First-principles data

Calculations on Sn4PrLa3O14 [R-3m] with DFT (r2SCAN) yield a modulus of rigidity of 87 GPa and a Young's modulus E of 224 GPa.
Calculations on Sn9TiO20 [C2/m] with DFT (r2SCAN) yield a modulus of rigidity of 100 GPa and a Young's modulus E of 259 GPa.
Calculations on WNpO6 [Pc] with r2SCAN+U yield a modulus of rigidity of 39 GPa and a Young's modulus E of 83 GPa.
With DFT (r2SCAN), we obtain for FeBe2Si3 [I4cm] a modulus of rigidity of 92 GPa and a Young's modulus E of 227 GPa.
With DFT (r2SCAN), we obtain for MgNd3PbSb3O14 [R-3m] a modulus of rigidity of 87 GPa and a Young's modulus E of 221 GPa.
Calculations on Mg3GaO2 [P63/mmc] with DFT (r2SCAN) yield a modulus of rigidity of 81 GPa and a Young's modulus E of 195 GPa.
With r2SCAN+rVV10, we obtain for VThO4Cl [C2/m] a modulus of rigidity of 22 GPa and a Young's modulus E of 62 GPa.
With DFT (r2SCAN), we obtain for SiTe2 (silicon ditelluride) [I41/acd] a modulus of rigidity of 7 GPa and a Young's modulus E of 17 GPa.
Calculations on TaTi2Hf3N6 [P63/mmc] with DFT (r2SCAN) yield a modulus of rigidity of 169 GPa and a Young's modulus E of 423 GPa.
With DFT (r2SCAN), we obtain for BeSiN2 (beryllium silicon nitride) [P-42c] a modulus of rigidity of 191 GPa and a Young's modulus E of 453 GPa.
Calculations on Ag2CaSi2 [I4/mmm] with DFT (r2SCAN) yield a modulus of rigidity of 44 GPa and a Young's modulus E of 113 GPa.
With DFT (r2SCAN), we obtain for Sc3CN [P3m1] a modulus of rigidity of 67 GPa and a Young's modulus E of 168 GPa.
With r2SCAN+rVV10, we obtain for BPH4 [Pmma] a modulus of rigidity of 10 GPa and a Young's modulus E of 26 GPa.
Calculations on Hf3TlS6 [P-3m1] with r2SCAN+rVV10 yield a modulus of rigidity of 23 GPa and a Young's modulus E of 59 GPa.
Calculations on Hf4AsN4Br2 [R-3m] with r2SCAN+rVV10 yield a modulus of rigidity of 32 GPa and a Young's modulus E of 84 GPa.
With r2SCAN+rVV10, we obtain for Ti2HfB6 [R-3m] a modulus of rigidity of 260 GPa and a Young's modulus E of 585 GPa.
Calculations on Nb4MgLi2O8 [P2/m] with DFT (r2SCAN) yield a modulus of rigidity of 95 GPa and a Young's modulus E of 240 GPa.
Calculations on WNaO3 [Pm-3m] with DFT (r2SCAN) yield a modulus of rigidity of 114 GPa and a Young's modulus E of 294 GPa.
Calculations on SnInPd2 [Fm-3m] with DFT (r2SCAN) yield a modulus of rigidity of 25 GPa and a Young's modulus E of 70 GPa.
With r2SCAN+U, we obtain for V3InO8 [P1] a modulus of rigidity of 45 GPa and a Young's modulus E of 123 GPa.
Calculations on Cu6PtPd [Fm-3m] with DFT (r2SCAN) yield a modulus of rigidity of 56 GPa and a Young's modulus E of 152 GPa.
With DFT (r2SCAN), we obtain for ZrDyB4 [P6/mmm] a modulus of rigidity of 203 GPa and a Young's modulus E of 458 GPa.
Calculations on SnAlBeP3 [Imm2] with DFT (r2SCAN) yield a modulus of rigidity of 51 GPa and a Young's modulus E of 126 GPa.
Calculations on monoclinic copper oxyselenite with r2SCAN+U yield a modulus of rigidity of 30 GPa and a Young's modulus E of 78 GPa.